{"compound": "Ta8N5 (tantalum nitride)", "space_group": "P4/mmm, #123", "method": "DFT-LDA", "electronic DOS in a window of about ±0.4 eV centered on the Fermi energy [states/eV per atom]": 0.529}
{"compound": "In3Cu5O4 (indium copper oxide)", "space_group": "Cm, #8", "system": "at p = 2.5 GPa", "method": "PBE+D3(BJ)", "remark": "doubtful", "electronic DOS in a window of about ±0.4 eV centered on the Fermi energy [states/eV per atom]": 0.197}
{"compound": "Ti3NbO8", "space_group": "P2/m", "method": "r2SCAN+SOC", "remark": "doubtful", "electronic DOS in a window of about ±0.4 eV centered on the Fermi energy [states/eV per atom]": 0.334}
{"compound": "L12 AlPt3", "method": "GGA-PBEsol", "electronic DOS in a window of about ±0.4 eV centered on the Fermi energy [states/eV per atom]": 0.582}
{"compound": "WReS2Se2", "space_group": "Pm, #6", "method": "r2SCAN+rVV10", "electronic DOS in a window of about ±0.4 eV centered on the Fermi energy [states/eV per atom]": 0.379}
{"compound": "NbReS2Se2", "space_group": "P3m1, #156", "method": "DFT-LDA", "electronic DOS in a window of about ±0.4 eV centered on the Fermi energy [states/eV per atom]": 0.747, "near-EF spin polarization [%]": 2.79, "largest on-site spin moment [Bohr magnetons]": 0.235}
{"compound": "PbSiCSn", "space_group": "P3m1, #156", "method": "r2SCAN meta-GGA", "electronic DOS in a window of about ±0.4 eV centered on the Fermi energy [states/eV per atom]": 0.308}
{"compound": "AlP5N6", "space_group": "P-6m2, #187", "method": "PBEsol+D3(BJ)", "electronic DOS in a window of about ±0.4 eV centered on the Fermi energy [states/eV per atom]": 0.285}